Simulation summary

| Compound | Space group | Functional | Result |
|---|---|---|---|
| trigonal LaRhSe | P3m1 | r2SCAN meta-GGA | 450 nm reflectance 39 %; 550 nm reflectance 46 %; 633 nm reflectance 49 %; 650 nm reflectance 49 % |
| triclinic Mg2MnTaO6 | P1 | r2SCAN+U | nearest-neighbour Mn–O distance 1.90 angstrom; nearest-neighbour Ta–O distance 1.91 angstrom; nearest-neighbour Mg–O distance 2.00 angstrom |
| tetragonal PtInSi | P4/nmm | r2SCAN meta-GGA | nearest-neighbour Pt–Si distance 2.45 angstrom; nearest-neighbour Pt–In distance 2.83 angstrom |
| Cs2AgSbI6 | Fm-3m | r2SCAN+rVV10 | maximum iodine nuclear quadrupole resonance (NQR) frequency 251 MHz |
| monoclinic CsRb2Na3I6 | C2/m | r2SCAN+rVV10 | average Bader charge of Cs 0.79 e; average Bader charge of Rb 0.82 e; average Bader charge of Na 0.87 e; average Bader charge of I -0.84 e |
| tetragonal Sc2Co5NiB2 | P4/mbm | r2SCAN meta-GGA | Sc 3d partial density of states at the Fermi level per eV per Sc atom 0.28; Co 3d partial density of states at the Fermi level per eV per Co atom 0.46; Ni 3d partial density of states at the Fermi level per eV per Ni atom 1.06; B 2p partial density of states at the Fermi level per eV per B atom 0.13 |
| hexagonal Ta6MnSn2 | P-62m | r2SCAN meta-GGA | elastic stiffness constant C11 282 GPa; elastic stiffness constant C12 139 GPa; elastic stiffness constant C13 146 GPa; elastic stiffness constant C33 224 GPa; elastic stiffness constant C44 85.7 GPa |
| LiClO4 | Pnma | r2SCAN meta-GGA | mean Bader atomic volume of lithium 3.3 Å^3; mean Bader atomic volume of chlorine 5.1 Å^3; mean Bader atomic volume of oxygen 15.4 Å^3 |
| tetragonal ZnIn2Sn | P4/mmm | r2SCAN meta-GGA | principal EFG component V_zz at the Zn site 2.41 ×10²¹ V/m²; EFG asymmetry parameter η at the Zn site 0.00; absolute value of eQV_zz/h at the zinc nucleus 7.10 MHz; maximum zinc nuclear quadrupole resonance (NQR) frequency 2.13 MHz; principal EFG component V_zz at the In site 6.76 ×10²¹ V/m²; EFG asymmetry parameter η at the In site 0.15 |
| cubic Y4AlSb | F-43m | r2SCAN meta-GGA | number of electrons per f.u. not assigned to any atom 0.03 |
| tetragonal ZrTa4Ir5 | P4/mmm | r2SCAN meta-GGA | lightness in the CIE L*a*b* color space 76; color coordinate a* -3; CIE 1976 b* coordinate -5; chroma C* 5 |
| tetragonal BaAgTe2S4 | I-42m | r2SCAN+rVV10 | ħω_p (intraband, unscreened) 3.04 eV; minimum principal-axis bare plasma energy ħω_p,min 2.82 eV; energy of the lowest plasmon mode 14.70 eV; −ε′/ε″ (633 nm) 0.33; α_s (opaque sample) 51 %; visible light transmittance of a 10 nm film 48 % |